Calculated properties

## a 3-atom Mo cluster on Si(100)-(2×1), with one F on each dimer atom, lowest form found, including any reaction with the surface
rev-vdW-DF2 results
remark: the same calculation in r2SCAN+rVV10 missed its lab check; an atom lies within the surface; includes the cost of raising sunken adatoms to the surface; it reacts with the surface, and a lower structure may well be missing
binding energy per atom against isolated adatoms (positive if bound): 1.06 eV